Computed values

CsYCdS₃ (cesium yttrium cadmium sulfide) (R3m); HSE06; computed energy gap: 3.3 eV
FrCuNpTe₃ (francium copper neptunium telluride) (Cmmm); HSE06; computed energy gap: 1.0 eV